Computed values

When a single K atom inserted into an amorphous SiCN:H network with 39 at.% H (electron chemical potential at midgap) is calculated with HSE06 on r2SCAN geometries (remark: not checked against measurements; the glass is a bond-switching model), the equilibrium charge state is 1 e.

We ran HSE06 hybrid DFT on interstitial Mo in 4H-SiC (P63mc) (net spin 2 μB at charge +2 and 1 μB at charge +1) (remark: the spin is unsure; the carrier changes its orbital on the way; such barriers missed their lab check, and real ones can be far lower) and found that its Marcus barrier for hole capture in charge state +1 is 0.28 eV.

When the gas-phase dissociation Y(EtCp)2 → Y(EtCp) + EtCp is calculated with ωB97M-V//ωB97X-D3(BJ) (remark: not checked against measurements; a ground state's spin is unsure), the bond dissociation energy at 0 K is 4.07 eV.

We ran r2SCAN+rVV10 on barium-doped ZrO2, monoclinic P21/c polymorph, 6.25% cation-site substitution, 3.12% of O sites vacant as compensation (unstressed, disorder represented by a single Zr30Ba2O62 quasirandom cell) (remark: not checked against measurements) and found that its pseudocubic short-axis length is 5.109 Å, its b_pc (a_pc ≤ b_pc ≤ c_pc) is 5.293 Å and its longest cell edge in the pseudocubic setting is 5.296 Å.

We ran r2SCAN meta-GGA on Ag on Si's site in β-Si3N4 (P63/m) (charge -3) (remark: such values missed their lab check; the frozen core may make Si's shifts 10 to 20% too large) and found that its initial-state chemical shift of the silicon 2p binding energy for one atom 3.3 Å from the centre of the defect, referenced to the perfect lattice is -2.07 eV.

When the gas-phase oxidative addition RhCp(CO) + H2 → RhH2Cp(CO) is calculated with ωB97M-V//ωB97X-D3(BJ) (remark: this method missed its lab check on transition metals' reaction enthalpies), the H(products) − H(reactants) at 298 K is -154.1 kJ/mol, the reaction Gibbs energy Δ_rG at 100 °C and 1 bar is -105.1 kJ/mol, the reaction Gibbs energy Δ_rG at 200 °C and 1 bar is -91.6 kJ/mol, the reaction Gibbs energy Δ_rG at 300 °C and 1 bar is -77.9 kJ/mol and the reaction Gibbs energy Δ_rG at 400 °C and 1 bar is -64.1 kJ/mol.

When gaseous SiBr3I (name: tribromoiodosilane) is calculated with ωB97M-V//ωB97X-D3(BJ), the energy of the optimised cation relative to the vertically ionised molecule is -0.42 eV and the ΔE for anion relaxation from the neutral equilibrium structure is -1.12 eV.

We ran HSE06 (relaxed in HSE06) on interstitial F in amorphous In-Zn oxide (In:Zn = 1:3) (at a site where it rests at charge -1 as a fluoride ion, with F bonded to Zn at 1.96 Å, Zn at 2.31 Å, Fermi level at the conduction band minimum, against ½F2) (remark: a learned potential made the glass; not checked against measurements; one site in one model) and found that its defect formation energy, q = -1 is -2.47 eV.